First-principles data

amorphous indium gallium zinc oxide with an atomic ratio of In:Ga:Zn = 1:3:6, O atom (bonded to 1 In, 1 Ga and 1 Zn; 3.79 Å from the defect) at interstitial H (charge -1; as H on metal; nearest metals Zn at 1.7 Å, Zn at 1.7 Å, Zn at 3.1 Å, Zn at 3.1 Å and Zn at 3.3 Å) by r2SCAN (remark: such values missed their lab check; a learned potential made the glass; usually not the lowest form at this charge) -> nuclear quadrupole coupling constant C_Q of ¹⁷O 5.47 MHz, η (EFG) 0.26
the reaction SiI2N(C(CH3)(NCH(CH3)2))(CH(CH3)2)* → SiIN(C(CH3)(NCH(CH3)2))(CH(CH3)2)* + I* on Co/Si-terminated CoSi2(110) by RPBE//rev-vdW-DF2 (remark: not checked against measurements) -> ΔE of reaction with adsorbates at infinite separation -0.28 eV